DFT results

Cs2LaGaO4 (I-4) by DFT-r2SCAN → volume 21.8 Å^3/atom
(201)-oriented PtBeSi surface (Pnma, No. 62) by DFT-r2SCAN → surface energy per unit area 1.44 J/m2
beta-Ga2Se3 (Cc), (010) surface by r2SCAN+rVV10 → semilocal ionization energy 5.53 eV, EA (semi-local DFT) 3.84 eV
WSe₂:Nb ([Nb] = 10^20.7 cm⁻³, growth temperature 1100 °C, anion share 0.55) by HSE06 with charged-cell correction → acceptor level EA 0.139 eV
HT-YbPdSb by DFT-r2SCAN → ΔEf -1.07 eV/atom
CaSnSe₂ (R3̄m, No. 166) by DFT-r2SCAN → ΔEf -1.32 eV/atom
HfZrO4 (P-4m2) by DFT-r2SCAN → mass density 8.28 g/cm^3, energy above the convex hull of competing phases 39 meV atom⁻¹
LuGa (Cmcm), (010) surface by DFT-PBE → vacuum work function 3.15 eV
Si: silicon with 3 B added and 1 Si removed, in charge state −1, structure 6aa572 by PBEsol → energy change from the start 0.09 eV
(001)-oriented BaMgSi surface (P4/nmm, No. 129) by DFT-PBE → surface energy per unit area 0.25 J/m2
HfNbSe (P4/nmm), (001) surface by r2SCAN+rVV10 → surface energy per unit area 0.27 J/m2
MgGaIO₆ (P312, No. 149) by r2SCAN+rVV10 → mass density 5.70 g/cm^3, energy above the convex hull of competing phases 106 meV atom⁻¹, cohesive energy Ec 3.99 eV/atom
H₂N–Si–O–Si(NH)–OH surface dimer under −1% strain by DFT-PBE → destabilisation due to strain and steric congestion 0.63 eV per dimer, E_ion 3.79 eV
EuCu₄As₂ (R3̄m, No. 166) by the free ion's multiplets → 300 K effective moment of the f-block ion in the free-ion limit 7.9 Bohr magnetons
Ba3Sc2O5Se (P4/mmm) by an optimally tuned hybrid (PBE-based, with a spin-orbit correction) → offset of the lowest direct gap above the band gap, calculated with the optimally tuned hybrid 0.12 eV
(100)-oriented Ba₃PtN surface (P2₁/c, No. 14) by r2SCAN+rVV10 → surface energy per unit area 0.42 J/m2